First-principles data

the BaMn2P2(101) surface (I4/mmm, tetragonal) (10.8 Å thick) was studied in PBEsol, where its density of states within about 0.2 eV of the Fermi level equals 0.693 states/eV per atom, its spin polarisation near the Fermi level equals -38.06 % and its largest spin moment on one atom equals 2.561 μB.
A neutral aluminum vacancy in InSc2AlN4 (P-4m2, tetragonal) (simulation box of 32 atoms) was studied in HSE06 (remark: doubtful: the k-mesh, or the interpolation on it, may be too coarse), where its theoretical widest gap near the Fermi level equals 1.354 eV, its net spin moment of the cell equals 0.500 μB and its largest spin moment on one atom equals 0.079 μB.
ordered In0.5Al0.5N (P3m1, trigonal) was studied in PBEsol, where its theoretical smallest direct gap equals 0.928 eV. As measured, In0.5Al0.5N (alloy, wurtzite, P63mc) has an optical gap of 2.56 eV (film, sputtered on sapphire, degenerate n-type 10^20-10^21 cm-3, Burstein-Moss shifted).
Within PBEsol, the (11-20) surface of Ga2PSb (P3m1) (6.1 Å film) is found to have an electron affinity of 4.73 eV.
Within PBE, a neutral Se interstitial in MgZn3S2Se2 (P3m1) (32-atom cell, from the pure elements) is found to have a formation energy of 1.97 eV.
GeSb2Se4 (R3m) was studied in r²SCAN (remark: doubtful: it includes the strain energy of another functional's geometry), where its formation energy equals -0.22 eV per atom.
the B4 magnesium monoxide(10-10) surface (14.3 Å thick) was studied in PW91, where its theoretical band gap equals 2.96 eV. In the lab, bulk MgO (rocksalt, Fm-3m) shows a band gap of 7.5 eV (approximate value).
Within rev-vdW-DF2, substitutional aluminum on the silicon site (site 1 of 2) in carborundum (P-6m2, hexagonal) (substituted fraction x = 1/18) is found to have a lattice constant a of 3.112 Å, a lattice constant c of 6.516 Å, a mean distance from the doped site to its 3 nearest neighbours of 1.881 Å and a change in volume per atom of -0.937 %.